1. gas-phase dissociation HfI(NMe2)2 → Hf(NMe2)2 + I: r²SCAN-D4//ωB97X-D3(BJ) (remark: not checked against measurements) bond dissociation energy at 0 K 4.12 eV
2. vapor-phase elimination of atomic Cl from SnF$_2$Cl to give SnF$_2$: r²SCAN-D4//ωB97X-D3(BJ) (remark: not checked against measurements) bond dissociation energy at 0 K 1.77 eV